Cd2AlIn3O8 (space group R-3m) | SCAN+rVV10 | enthalpy of formation: -1.98 eV atom⁻¹
ZrPd3 (100) surface (space group I4/mmm), 4.0 Å thick film | EAM (force field) | γ_surf: 1.74 J/m²
In5NP4 (space group R3m) | r2SCAN | a-axis lattice constant: 4.056 Å | cell length c: 49.77 Å | calculated density: 5.003 g/cm3 | mean nearest-neighbour distance: 2.436 Å | shortest interatomic distance d_min: 2.170 Å
CaMgAl (10-10) surface (space group P-62m), 20.3 Å thick film | WC (remark: doubtful: it includes the strain energy of another functional's geometry) | γ_surf: 1.05 J/m²